Task: estimate the HSE06 result for Mg3HfTi2Ag6 (Cmmm) (+2% uniaxial strain along [100], other dimensions held).
Answer: density of states within about 0.4 eV of the Fermi energy 0.439 states/eV per atom, spin polarization near the Fermi level 8.47 % and maximum local spin moment 1.215 μB

Task: estimate the PBEsol+D3(BJ) result for C12H12Br4CuN2 (P-1, no. 2) (remark: doubtful: a missing or small moment may come from starting with too little spin, or none).
Answer: density of states within about 0.4 eV of the Fermi energy 0.092 states/eV per atom